Simulation summary

compound; space group; system; functional; remark; result
K1 La1 S1 Se2 Sr1; Cmcm, orthorhombic; -; r²SCAN; without LO-TO splitting; highest Γ-point phonon frequency 247 1/cm
B4 Sc1 Ti1; P6/mmm, hexagonal; (1,1) superlattice; DFT-LDA; -; density of states within about 0.4 eV of the Fermi energy 0.255 states/eV per atom
CsCl-type CoSi; Pm-3m; +1% uniaxial strain along [001], other dimensions held; HSE12s; -; theoretical bandgap 0.00 eV
Sc2InAl3N6; P3m1; -; optB86b-vdW; -; theoretical bandgap 1.22 eV